{"formula": "Si2N2O", "sg": "Cmc21", "case": "Al on Si's site next to a vacancy of N, charge 0, C1 symmetry", "xc": "PBEsol at r2SCAN's lattice", "length of the defect's Al-O bond [Å]": 1.686}
{"formula": "bixbyite In2O3", "case": "Mo_In–Al_In center, C1-symmetric defect with net charge +3", "xc": "PBEsol at r2SCAN's lattice", "remark": "the structure may be metastable in r2SCAN; further local modes may be missing", "smallest bond length r(Al–O) at the defect centre [Å]": 1.887}
{"formula": "(111)-oriented TiN with one NH on every N site of the next growth layer", "case": "Al atom (in C4H10AlO; bonded to O and C, and to 2 N of the surface) of the adsorbed product of the step N-H* + AlMe2(OiPr) → N-AlMe(OiPr)* + CH4, coverage = 1.08/nm2", "xc": "r2SCAN+rVV10", "remark": "an idealized termination; the product may have lower forms", "length of the Al–O bond [Å]": 1.76, "length of the Al–C bond [Å]": 1.99, "shortest Al(adsorbate)–N(surface) bond length [Å]": 1.88, "maximum Al–N bond distance to the substrate [Å]": 2.00, "perpendicular height above the outermost heavy atom of the adsorbate-free substrate [Å]": 1.5}